We ran r2SCAN on Y₇Ir₆ (R3̄m, #166) and found that its G is 51 GPa and its elastic modulus (E) is 135 GPa.

When NaLiCa₂Lu₂Si₂O₈F₄ (P2₁, #4) is calculated with HSE06, the calculated smallest direct band-gap energy E_g,dir is 6.78 eV.

When a helium interstitial defect in Lu₂IrO₆ (P4₂/mnm, #136) is calculated with r2SCAN, the He binding energy (one added atom) is -0.86 eV, the ΔV_rel(He_i) is -8.9 Å3 and the M_tot(host cell + one He atom) − M_tot(host cell) is 0.00 μ_B.

We ran r2SCAN on CaMgHf₂O₆ (R3̄, #148) and found that its average volume per atom is 12 Å3/atom.